Calculated properties

gaseous Ni(CO)3, name: tricarbonylnickel
functional: binary-encounter-Bethe (BEB) theory on G0W0 levels//ωB97X-D3(BJ)
remark: not checked against measurements
peak electron-impact total ionization cross section (TICS): 13.1 Å²
electron energy at the peak of the ionisation cross section: 104 eV

gaseous In(MeCp), name: (methylcyclopentadienyl)indium
functional: binary-encounter-Bethe (BEB) theory on G0W0 levels//ωB97X-D3(BJ)
remark: this method missed its lab check
peak electron-impact total ionization cross section (TICS): 20.0 Å²

gaseous AlMe2(hfac), name: (hexafluoroacetylacetonato)dimethylaluminium
functional: binary-encounter-Bethe (BEB) theory on Hartree-Fock orbitals with an ωB97M-V threshold
remark: this method missed its lab check
peak electron-impact total ionization cross section (TICS): 22.5 Å²

gaseous Mo(CO)(NH3), name: ammine(carbonyl)molybdenum
functional: binary-encounter-Bethe (BEB) theory on G0W0 levels//ωB97X-D3(BJ)
remark: not checked against measurements
peak electron-impact total ionization cross section (TICS): 15.5 Å²
electron energy at the peak of the ionisation cross section: 66 eV